Formula; Symmetry; System; Method; Remark; Result; experiment
cubic PbCsBr3; -; +2% [110] uniaxial strain, lateral dimensions fixed; DFT-PBEsol; -; calculated minimum direct band gap 1.472 eV; -
Al4PbMgO8; F-43m; lattice fixed to that of MgCdAl4O8; DFT (LDA); doubtful; hole conductivity effective mass (directional harmonic mean) 1.861 m0; -
NiCo2RuSi8; R3m; under 5 GPa; DFT (r2SCAN); -; "lattice constant a 3.744 Å; lattice parameter c 38.06 Å; volumetric mass density 5.416 g/cc; mean nearest-neighbour distance 2.276 Å; minimum first-shell distance around Ru 2.370 Å; distance from ruthenium to the furthest atom in its first coordination sphere 2.534 Å"; -
w-AlN; -; uniaxially strained by +1% along [1-100]; HSE06@PBE; -; calculated minimum direct band gap 5.459 eV; unstrained AlN (wurtzite, P63mc): band gap = 6.2 eV (300 K, direct)